an O vacancy with added 2 H near the interface of amorphous HfO2 on amorphous InGaZn4O7 (0.6 Å into the amorphous InGaZn4O7 from interface 1) was studied in r²SCAN (remark: one site in one model; one charge is only metastable; the glass itself may hold the carrier; the same calculation in HSE06 missed its lab check), where its +2/0 CTL referenced to the VBM of amorphous InGaZn₄O₇ equals 2.27 eV. O-deficient site (V_O) with added S close to the a-Al₂O₃/a-InGaZn₄O₇ interface (within non-crystalline Al₂O₃, 0.1 Å from interface no. 1) was studied in r²SCAN (remark: one site in one model; one charge is only metastable; the glass itself may hold the carrier; includes a wider rearrangement of the stack; the same calculation in HSE06 missed its lab check), where its +1/0 CTL referenced to the VBM of amorphous InGaZn₄O₇ equals -0.09 eV.